Computed values

Q: What does rev-vdW-DF2 give for Ta(NH3)F5* → Ta(NH2)F5* + H* on the N-terminated ε-TaN(10-11) surface (remark: this method puts whole depositions too far uphill; a bond is so stretched that an adsorbate may be little more than its pieces)?
A: The energy of reaction with all species adsorbed separately is -0.52 eV.

Task: estimate the DD-PBE0 on HSE06 geometries result for an In vacancy in bixbyite indium sesquioxide [Ia-3] (charge +2, spin 3/2, on the In site with 6 O at a mean 2.19 Å, about C2 symmetry, nucleus: In with 6 O at 2.12 to 2.47 Å, 4.16 Å from the atom with the most spin, mean of 2 alike) (remark: a lower, rearranged state exists; the state is in doubt; the ground state is unsure; the isotropic part lacks core polarization).
Answer: A_iso(¹¹⁵In) -10.5 MHz and b(¹¹⁵In) (A∥ = a + 2b) 0.25 MHz

Task: estimate the HSE06-D3(BJ) on r2SCAN+rVV10 geometries result for one Kr atom on pristine 2D SiO2 (freestanding hexagonal bilayer) (at the transition state for passing through).
Answer: calculated band gap at Γ for a periodic sheet of 84 atoms 7.39 eV

Task: estimate the RPBE//rev-vdW-DF2 result for CHCHCHCHC* dissociation to CCHCHCHC* + H* at the (111) surface of rhodium (remark: not checked against measurements).
Answer: energy of reaction with all species adsorbed separately -0.27 eV

Task: estimate the r2SCAN on HSE06 geometries result for the complex formed by substitutional Sb and a N interstitial in silicon (charge +1, spin 1/2, about Cs symmetry, nucleus: Si with 1 N at 1.73 Å and 2 Si at 2.29 Å, with the most spin) (remark: sensitive to the k-mesh; the isotropic part lacks core polarization).
Answer: isotropic hyperfine constant a(²⁹Si) -173 MHz and silicon-29 dipolar hyperfine coupling constant (A∥ − A_iso)/2 -47.6 MHz

Task: estimate the RPBE//rev-vdW-DF2 result for the reaction Ru(CH3C(CH2)C(CH2)CH2)(CO)3* → Ru(CO)3* + CH3C(CH2)C(CH2)CH2* on Al-terminated RuAl(100) (remark: this method puts whole depositions too far uphill).
Answer: energy of reaction with all species adsorbed separately -1.72 eV

Task: estimate the DFT-LDA result for polar orthorhombic (Pca21) ZrO2 with Ce on 6.25% of the cation sites (stress-free, one quasi-random Zr30Ce2O64 cell, uniform polarization reversal with the polar and spacer layers swapping roles) (remark: the same calculation in r2SCAN+rVV10 missed its lab check; real films switch at far lower fields).
Answer: Ec (intrinsic, max. path slope, forward) 8.2 MV/cm and homogeneous-switching coercive field from the path's steepest slope, backward 8.2 MV/cm

Task: estimate the ωB97M-V//r2SCAN+rVV10 result for the reaction [C5H7O2]* + Ru(chd)(CO)3 → [C5H7O2]Ru(chd)(CO)2* + CO (Ru(chd)(CO)3 = tricarbonyl(1,3-cyclohexadiene)ruthenium) at a full inhibitor layer of acetylacetone (enol) (bound by Hacac + NH2* → C5H7O2* + NH3; 3.4 per nm²), less one molecule per cell, on amorphous Si3N4 with surface densities of 4.3 NH2 and 4.3 NH per nm² (1.16 nm² cell) (remark: not checked against measurements; its edge-sharing tetrahedra may be unusually reactive; one patch of a glass that a learned potential made; the slab has a lower form).
Answer: reaction energy with the products still adsorbed, referenced to the separated reactants 0.55 eV

Q: What does r2SCAN meta-GGA give for Mg at the fcc Ir Σ5 (210)[001] symmetric tilt GB (substituting for Ir 1.9 Å from the boundary plane, one solute atom per 0.83 nm²) (remark: this method missed its lab check)?
A: The segregation energy relative to a substitutional site in bulk Ir (negative = favorable segregation) is -0.25 eV.

Task: estimate the r2SCAN meta-GGA result for B substituting for the C atom at a dangling-bond site (three Si back bonds) near the interface between SiO2 and the polar faces of 4H-SiC (0.9 Å into the 4H-SiC from interface 2, the C face, (000-1), of 4H-SiC against SiO2) (remark: one site in one model; one charge is only metastable; the same calculation in HSE06 missed its lab check).
Answer: -1/-2 trap level above the valence band edge of 4H-SiC 3.37 eV

Task: estimate the r2SCAN-D4//ωB97X-D3(BJ) result for the gas-phase ion-pair formation e⁻ + VCl3(SMe) → VCl2(SMe)⁺ (rearranged) + Cl⁻ + e⁻ (remark: not checked against measurements).
Answer: thermochemical threshold at 0 K 8.30 eV

Q: What does RPBE + transition-state theory with a kT/h prefactor give for regular Ga-O bond near the a-HfO2/a-InGaZnO4 interface (1.4 Å into the amorphous InGaZnO4 from interface 1, total charge 0, reaction: among the atoms of Ga-O + HF, a step that breaks Ga-O, In-O, In-O, In-O, In-F, In-O, In-O, Zn-O, Zn-O, O-Hf, O-Hf and Hf-O and forms Ga-F, Ga-O, Ga-O, Ga-O, In-O, In-O, In-O, In-O, Zn-O, O-Hf, Hf-O, Hf-O and Hf-H) (remark: one path at one site in one model; a more direct path may be much lower; may include a change elsewhere in the stack; not checked against measurements)?
A: The log10 of the zero-point-energy-corrected forward reaction frequency in Hz (s⁻¹) at 125 °C is -4.5, the log10 of the zero-point-energy-corrected forward reaction frequency in Hz (s⁻¹) at 400 °C is 2.8, the log10 of the ZPE-corrected reverse rate constant in s⁻¹ at 125 °C is 9.1 and the log10 of the ZPE-corrected reverse rate constant in s⁻¹ at 400 °C is 10.9.

Task: estimate the r2SCAN-D4/SMD//B3LYP-D4 result for Si-Si bond hydrolysis (Si cluster model: Si(OH)3-SiH3, assisting base: ethylenediamine, solvent: water) (3 further explicit waters, etchant at 1 mol/L, associative path) (remark: this method missed its lab check).
Answer: Gibbs energy change ΔG for forming the prereaction complex from the separated reactants at 25 °C -12.4 kJ/mol, free energy of activation from the separated reactants to the first transition state at 25 °C (Si–O bond formation with 2 hydrogen transfers) 38.0 kJ/mol, ΔG of the first intermediate (adduct) vs. separated reactants at 25 °C 29.1 kJ/mol, free energy of the second transition state (Si–Si bond breaking) with respect to the isolated reactants at 25 °C 36.3 kJ/mol, G_rel of intermediate 2 after bond scission and attachment of a new group to the center (25 °C, reference: separated reactants) -10.0 kJ/mol and Gibbs free energy of intermediate 3 (bond cleaved, new group on the central atom) relative to the separated reactants at 25 °C -6.5 kJ/mol

Task: estimate the CCSD(T)//ωB97X-D3(BJ) result for the gas-phase dissociative ionization e⁻ + Ir(allyl)2 → Ir(allyl) + allyl⁺ + 2 e⁻ (remark: not checked against measurements).
Answer: thermochemical threshold at 0 K 11.64 eV

Q: What does r2SCAN (VASP) give for Tl on Ga's site at the antiphase boundary on (110) in GaAs [F-43m] (after sliding sideways from the ideal structure, charge 0) (remark: not checked against measurements; the reference site may not be converged)?
A: The ΔE_seg (site adjacent to the fault plane, nearest position, negative = segregation favored) is -0.191 eV.

Task: estimate the r2SCAN+rVV10 on rescaled PBEsol geometries result for the A step (close-packed, with a square microfacet) on the (111) surface of NiSi2 (fluorite structure, unreconstructed, terrace ending in a whole Si-Ni-Si layer, one layer high, from the vicinal (112) surface with terraces 8.8 Å wide, third lowest-energy edge termination in PBEsol at midway chemical potentials, whose least coordinated atom is Ni with 4 neighbours, with 1 fewer Si atom per period than the crystal and its terraces would have) (remark: rough, as it depends on the slab's thickness; such dipoles came out smaller than the few measured ones).
Answer: step dipole moment per repeat unit (positive when it reduces the work function) 0.078 D

Task: estimate the DD-PBE0 result for one added water molecule (whole or as two hydroxyls) in amorphous In-Ga-Zn oxide (In:Ga:Zn = 1:1:2) (at a site beside a void where it rests at charge 0 as two hydroxyls, with O bonded to Ga at 1.88 Å, In at 2.18 Å, and O bonded to Zn at 1.99 Å, Ga at 2.06 Å, Zn at 2.09 Å, Fermi level at the conduction band minimum, against water vapour) (remark: a learned potential made the glass; not checked against measurements, and a related check on crystals missed; without dispersion; one site in one model).
Answer: E^f (q = 0) -0.52 eV

Q: What does r2SCAN+rVV10 give for the etch step (*O)2SiF2 + HF(g) + NH3(g) → (*O)SiF3 + *OH + NH3(g) (HF breaking the Si-O back bond, with NH3 as the proton's relay; once the site has reacted with 1 HF) on α-cristobalite SiO2(101) with 4.9 F per nm² (1.63 nm² cell) (remark: the saddle covers only a later part of the step)?
A: The difference in outward supercell dipole between the transition state and the starting surface (TS minus surface) is 0.54 e Å.

Q: What does B2GP-PLYP-D3(BJ)//ωB97X-D3(BJ) give for the gas-phase dissociative ionization e⁻ + (SiMeCl2)2 → SiMeCl2⁺ + SiMeCl2 + 2 e⁻ (parent molecule: 1,1,2,2-tetrachloro-1,2-dimethyldisilane) (remark: not checked against measurements)?
A: The thermochemical threshold at 0 K is 10.60 eV.

Q: What does DD-PBE0 + transition-state theory with r2SCAN prefactors give for O-vacancy defect in a-In-Ga-Zn-O of metal composition In:Ga:Zn = 3:1:1 (atomic) (168-atom sample no. 2) (remark: a learned potential made the glass; not checked against measurements)?
A: The log10(D [cm²/s]) (q = +2, T = 100 °C) is -23.5, the log10(D [cm²/s]) (q = +2, T = 200 °C) is -18.8, the log10(D [cm²/s]) (q = +2, T = 300 °C) is -15.8 and the log10(D [cm²/s]) (q = +2, T = 400 °C) is -13.7.

Q: What does PBEsol + Boltzmann transport with a constant mean free path give for calcium palladium antimonide (Ca2Pd3Sb4) [I4/mmm] (r2SCAN structure) (remark: not checked against measurements)?
A: The Δρ⊥/ρ0 (orbital, averaged over three axes, Bλ = 100 T·nm) is 4.9 %, the Δρ⊥/ρ0 (orbital, averaged over three axes, Bλ = 1000 T·nm) is 84 %, the longitudinal Lorentz-force magnetoresistance Δρ/ρ0 (three-axis mean, B × mean free path = 100 T nm) is 1.6 % and the longitudinal Lorentz-force magnetoresistance Δρ/ρ0 (three-axis mean, B × mean free path = 1000 T nm) is 16 %.

Task: estimate the HSE06 ΔSCF on r2SCAN+rVV10 geometries result for a surface Al atom (bonded to 3 O, and to I of the adsorbate; 0.4 Å above the adsorbate-free surface's top heavy atom; one of 3 alike) beside reacted HfI4 (split into HfI3 (on Al and O) and I (on Al)) on pristine (0001) facet of α-phase Al2O3 (coverage 0.73 per nm²) (remark: its lab check passed, but had no case like this; its calibration, in a metal, may not carry over; other products may be lower).
Answer: Al 2p3/2 core ionization energy (relative to the vacuum level of the surface with no adsorbate, calibrated using one experimental peak) 79.00 eV

Q: What does HSE06 hybrid DFT give for the complex formed by a N dopant on an O site and a N dopant on an O site in IGZO [P2/m] (Ga and Zn ordered in rows, charge +3, spin 1/2, on the O site with 2 Ga and 2 Zn at a mean 1.99 Å and the O site with 1 Ga and 3 In at a mean 2.15 Å, about Cs symmetry, nucleus: N with 1 N at 1.18 Å and 1 Ga at 1.98 Å, part of the defect, 1.18 Å from the atom with the most spin)?
A: The a_iso(¹⁴N) is 3.17 MHz, the ¹⁴N anisotropic hyperfine constant b (A∥ = a + 2b) is 16.8 MHz, the quadrupolar coupling constant CQ for nitrogen-14 is 4.03 MHz, the η is 0.12, the atomic spin population (Voronoi partitioning) is 0.284 electrons and the s-projected spin magnetization within the atom's PAW sphere is 0.004 electrons.

Q: What does dielectric-dependent r2SCAN hybrid on r2SCAN geometries give for the non-dissociated screw dislocation in boron phosphide [F-43m] (Burgers vector 1/2⟨110⟩, line along ⟨110⟩, core structure: glide set, reconstructed with a double period, dipole array with cores 16 Å apart) (remark: not checked against measurements)?
A: The dislocation line energy (core + elastic) is 1.759 eV/Å.

Q: What does PBE0-D3(BJ)//ωB97X-D3(BJ) give for the gas-phase complex formed between MoCl5 and Si(OH)(NH2)3 before they react to yield Mo(OSi(NH2)3)Cl4 and HCl (doublet; second reactant: a molecular model of a silanol on nitride; surface modeled: silicon nitride) (remark: not checked against measurements)?
A: The enthalpy at 298 K with respect to the infinitely separated reactants is -76.0 kJ/mol.

Task: estimate the rev-vdW-DF2 + harmonic transition-state theory result for near-surface H out-diffusion in Mo(110) (1.8 H atoms/nm², from its most stable site up to 2.15 Å deep to that on the surface, no tunneling) (remark: almost no barrier, so only a formal rate).
Answer: lg(k/s⁻¹) at 200 °C 13.0, lg(k/s⁻¹) at 300 °C 13.1 and lg(k/s⁻¹) at 400 °C 13.1

Q: What does r2SCAN on r2SCAN+rVV10 geometries give for the reaction Si-O + H2O → Si-OH + H-O of one molecule with one Si-O bond in HfSiO4 (amorphous) (at one 1.62 Å bond picked as typical, with the attacked Si bonded to 4 O, and the leaving O to 2 Si at an angle of 140° to the bond) (remark: barely checked against measurements; a learned potential made the glass; other bonds change too; probably about 0.2 eV too low, to judge by coupled cluster on molecules; the search is unsure in glasses with a metal; the highest of 2 saddles; includes the molecule's move from another atom, where it may react more easily)?
A: The barrier to reaction from the molecule's energetically most favourable state beside the bond is 2.74 eV.

Task: estimate the rev-vdW-DF2 result for the reaction RuO(C2H5)F3* + H* → RuOF3* + C2H6* on Ru(0001) (remark: this method missed its lab check; only an estimate, as no saddle converged).
Answer: energy barrier measured from the isolated adsorbed reactants 1.28 eV

Q: What does ωB97X-D3(BJ) give for the product complex of the gas-phase protolysis Rh(Me-amd)(CO)2 + HCOOH → Rh(HCOO)(CO)2 + HMe-amd (singlet; HMe-amd: N,N'-dimethylacetamidine, Me-amd: N,N'-dimethylacetamidinate)?
A: The Rh-N bond length (bond that breaks during the reaction) is 2.09 Å, the MBO of the Rh–N bond that breaks in the reaction is 0.38, the H-O bond length (bond that breaks during the reaction) is 1.87 Å, the MBO of the H–O bond that breaks in the reaction is 0.09, the Rh–O separation for the bond created by the reaction is 2.07 Å and the Rh-O Mayer bond order (bond formed by the reaction) is 0.50.

Q: What does DD-PBE0 give for a peroxide center from intrinsic hole trapping (q = +2) in amorphous indium-gallium-zinc oxide with a metal atom ratio of 10:1:1 (on atoms within a few Å of an O site at the top of the valence band, originally bonded to Zn at 1.87 Å, In at 2.05 Å, In at 2.32 Å) (remark: a learned potential made the glass; not checked against measurements, and a related check on crystals missed; one site in one model)?
A: The trap depth Ec − Et (2+/0) is 1.41 eV and the trap level Et − Ev (2+/0) is 1.36 eV.

Q: What does rev-vdW-DF2 give for an ordered monolayer of the carboxylic acid C3H6O2 (R-COOH → RCOO* + H*, R = ethyl, H* on a surface anion) on HfO2(001) (monoclinic, clean surface) (remark: this kind of calculation missed its lab check; at one density or more, includes a rearrangement of the surface)?
A: The optimal packing density in terms of energy per molecule, comparing 2.53 and 3.79 is 2.53 molecules/nm².

Task: estimate the r2SCAN+rVV10 result for the reaction 1/2 H2(g) → H(surface) on rearranged bare β-Ga2O3(010) after hydrogen adsorption to a coverage of 20.4 nm⁻² (1.37 nm² cell) (remark: not checked against measurements; a rebuilt layer, which a real surface needn't reach).
Answer: average reaction energy from zero to this coverage -0.24 eV and average reaction energy from 14.6 per nm² to this coverage 0.21 eV